Simulation summary

Q: What does HSE06 give for Br1 Cl2 Cs2 Cu2 I1 in Amm2 ([001] axis strained uniaxially by +3%)?
A: The lattice constant a is 7.518 Å, the lattice constant b is 4.395 Å, the lattice constant c is 16.22 Å, the density is 4.155 g/cm³, the mean distance to the nearest neighbour is 2.724 Å and the shortest distance from Cs to its first shell of neighbours is 3.479 Å.

Q: What does HSE06 give for Bi1 Mg1 Rb1 in P4/nmm?
A: The lattice constant a is 4.972 Å, the lattice constant c is 8.757 Å, the density is 4.890 g/cm³, the mean distance to the nearest neighbour is 3.260 Å and the mean distance from Rb to its 13 nearest neighbours is 4.036 Å.

Q: What does PBEsol give for Fe1 Ru1 Ta1 Zn1 in Imm2?
A: The lattice constant a is 4.240 Å, the lattice constant b is 4.241 Å, the lattice constant c is 5.994 Å, the density is 12.42 g/cm³, the mean distance to the nearest neighbour is 2.596 Å and the mean distance from Ru to its 8 nearest neighbours is 2.596 Å.

Task: estimate the r2SCAN result for η-manganese(II) nitride in I4/mmm (biaxially strained by +1.5% in the (001) plane).
Answer: lattice constant a 3.006 Å, lattice constant c 12.01 Å, density 5.900 g/cm³, mean distance to the nearest neighbour 1.988 Å, shortest distance from Mn to its first shell of neighbours 1.927 Å and longest distance from Mn to its first shell of neighbours 2.127 Å
In experiments on unstrained Mn3N2 (tetragonal, I4/mmm), a = 2.974, c = 12.126 Å.

Task: estimate the r2SCAN result for N4 Nb1 Ti1 W2 in Amm2.
Answer: lattice constant a 2.881 Å, lattice constant b 5.643 Å, lattice constant c 9.990 Å, density 11.54 g/cm³ and mean distance to the nearest neighbour 2.154 Å

Task: estimate the r2SCAN result for magnesium tantalate in P4$_2$/mnm (biaxially strained by -3% in the (001) plane).
Answer: lattice constant a 4.582 Å, lattice constant c 9.380 Å, density 8.130 g/cm³, mean distance to the nearest neighbour 1.963 Å, shortest distance from O to its first shell of neighbours 1.948 Å and longest distance from O to its first shell of neighbours 2.089 Å
In experiments on unstrained MgTa2O6 (trirutile, P42/mnm), a = 4.713, c = 9.187 Å.

Task: estimate the r2SCAN result for PtSeO4 in I-4.
Answer: lattice constant a 6.169 Å and lattice constant c 4.258 Å

Task: estimate the r2SCAN result for LaLuZrGa2 in I-4m2 (at 2 GPa).
Answer: lattice constant a 4.428 Å, lattice constant c 12.35 Å, density 7.469 g/cm³, mean distance to the nearest neighbour 2.821 Å, shortest distance from Lu to its first shell of neighbours 2.881 Å and longest distance from Lu to its first shell of neighbours 3.131 Å